Simulation summary

formula & symmetry & case & theory & theoretical smallest direct gap [eV] \\
\hline
trigonal ZrSnSSe$_{3}$ & No. 156 & +2% biaxial strain in the (0001) plane, other dimensions held & vdW-DF-cx & 0.956 \\
cubic Sn$_{3}$SiC$_{4}$ & No. 215 & +2.4% biaxial strain in the (001) plane, other dimensions held & hybrid DFT (HSE06) & 2.123 \\
orthorhombic HfZrSnSiO$_{8}$ & No. 47 & - & PBE+U & 1.620 \\
rhombohedral CdMg$_{3}$SSe$_{3}$ & No. 160 & - & GLLB-SC & 3.944 \\